DFT results

- orthorhombic Sr2Pd2Al (No. 43), +2% equibiaxial strain in (001): DFT (r2SCAN) average DOS within approximately ±0.2 eV of the Fermi level 0.512 states/eV per atom, energy difference ΔE with respect to the unstrained lattice 5.668 meV atom⁻¹, mean biaxial stress (tension positive) 1.861 GPa